First-principles data

crystal, space group, method, ΔE_mix vs. Cm Bi2Sb2S3Se3 and Cm Bi2Sb2S3Te3 [meV atom⁻¹]
Bi2Sb2S3TeSe2, Pm, PBE+D3, 14.01